Computed values

Within r2SCAN+rVV10, Ge₂MnTe₄ in R3̄m (biaxially strained by +1.5% in the (0001) plane, cell otherwise fixed) is found to have a density of states within about 0.2 eV of the Fermi level of 0.422 states/eV per atom, a spin polarisation near the Fermi level of 58.73 %, a largest spin moment on one atom of 3.923 μB and a mean in-plane stress, positive in tension of 1.472 GPa.
Within r²SCAN, an ultrathin sheet of GeSe₆Sn₂ (in-plane ε_xx = ε_yy = +1%) is found to have a mean distance to the nearest neighbour of 2.645 Å, a height between the outermost atoms of 3.170 Å, a shortest distance from Sn to its first shell of neighbours of 2.703 Å and a longest distance from Sn to its first shell of neighbours of 2.740 Å.
Within PET-OMat-S (machine-learned potential), CoAl₃ intermetallic in P6₃/mmc is found to have a volume of 14 Å³ per atom.
Within PBEsol, GaAl₂As₃ (gallium aluminum arsenide) in P3m1 is found to have an electron effective mass of 0.08 electron masses.
V₃As₂ (vanadium arsenide) in P4/m was studied in PBEsol, where its formation energy equals -0.5 eV per atom.
cubic AlLaO₃ (-2% (001) biaxial strain) was studied in PBEsol, where its energy relative to the unstrained cell equals 11.50 meV/atom and its mean in-plane stress, positive in tension equals -8.947 GPa.
HgSnBi₂ intermetallic in P4/mmm was studied in HSE06, where its density of states within about 0.4 eV of the Fermi level equals 0.441 states/eV per atom.
Within PBEsol, CS₂ in Pnma is found to have a computed band gap of 2.8 eV.